Crystal, Symmetry, System, Functional, Seebeck coefficient at 600 K (doping 1e+18 per cm³) [μV/K], Seebeck coefficient at 600 K (doping 1e+19 per cm³) [μV/K], Seebeck coefficient at 600 K (doping 1e+20 per cm³) [μV/K], Seebeck coefficient at 600 K (doping 1e+21 per cm³) [μV/K]
LiMgN, Pnma, holes, r²SCAN+SOC, 795, 597, 401, 217
defect chalcopyrite cadmium gallium sulfide, I-4, p-type carriers, HSE06+SOC, 751, 553, 356, 171